crystal & space group & method & remark & result \\
\hline
C30H22Fe2N4O4 & No. 2 & r2SCAN+rVV10 shifted to the HSE06 gap & - & onset of direct absorption at 1 per μm 4.76 eV; calculated onset above band gap 0.02 eV; onset of direct absorption at 10 per μm 5.91 eV; direct absorption at 589 nm 0.00 per μm; efficiency of an ideal solar cell 0.5 μm thick by direct absorption 0.0 % \\
S4 Sc8 Se3 & No. 12 & DFT-r2SCAN & metallic, and in good metals electrons carry most of the heat & bulk over shear modulus 1.88; longitudinal sound speed 6.07 km/s; transverse sound speed 3.39 km/s; mean sound speed 3.77 km/s; Debye temperature 416 K; minimum lattice thermal conductivity 0.98 W/(m K) \\
Nb2 Ti1 & No. 139 & DFT-r2SCAN & - & states at the Fermi level per eV per atom of its element (Ti 3d) 1.95; states at the Fermi level per eV per atom of its element (Nb 4d) 1.42 \\
B3 Ni5 & No. 140 & DFT-r2SCAN & - & states at the Fermi level per eV per atom of its element (Ni 3d) 0.51; states at the Fermi level per eV per atom of its element (B 2p) 0.26 \\
Mn1 Sb5 U3 & No. 193 & DFT-r2SCAN & - & states at Fermi level with spin-orbit coupling 0.64 per eV per atom \\
Hf3 Pt3 Sb4 & No. 220 & DFT-r2SCAN & - & nearest neighbours (Pt–Sb) 2.67 Å; nearest neighbours (Hf–Pt) 2.88 Å \\
ScMnP & P-62m & DFT-r2SCAN & - & elastic constant (C11) 221 GPa; elastic constant (C12) 50.2 GPa; elastic constant (C13) 75.8 GPa; elastic constant (C33) 193 GPa; elastic constant (C44) 104 GPa \\
Co3 Th7 & No. 186 & DFT-r2SCAN & - & unscreened plasma energy of free electrons 2.01 eV; least unscreened plasma energy over polarisations 1.88 eV; lowest plasmon 13.09 eV; plasmonic quality −ε1/ε2 at 633 nm 0.51; sunlight absorbed by an opaque piece 28 %; daylight through a 10 nm film 15 % \\
B2 Ge1 Hf1 O6 & No. 148 & DFT-r2SCAN & - & electron effective mass 1.10 electron masses \\
I1 Mn1 Sb1 Te2 & No. 12 & r2SCAN+rVV10 & - & quadrupole coupling size (I) 282 MHz; highest NQR line (I) 82.3 MHz \\
As2TeSe2 & R3m & r2SCAN+rVV10 shifted to the HSE06 gap & - & refractive index at long wavelengths 5.68; electronic permittivity 32.2; refractive index at 589 nm 6.17; birefringence at long wavelengths 0.746; birefringence at 589 nm 1.410; onset of direct absorption at 1 per μm 0.96 eV \\
CsZnP3O9 & R3 & DFT-r2SCAN & - & energy above hull 0.0 meV/atom; cohesive energy 5.01 eV/atom; density 3.16 g/cm³ \\